DFT results

Formula & System & Method & Remark & Mean cation–anion bond length in cation layer 1 (numbered from the surface, average of the two faces) [Å] & Mean cation–anion bond length in cation layer 2 (numbered from the surface, average of the two faces) [Å] & Mean cation–anion bond length in cation layer 3 (numbered from the surface, average of the two faces) [Å] \\
\hline
freestanding (-111)-oriented monoclinic HfO2 (P21/c) thin film with a thickness of 5 cation layers & surface loading of 1 NH3 for every 44 Å² of each face & r²SCAN+rVV10 & not checked against measurements & 2.124 & 2.126 & 2.126 \\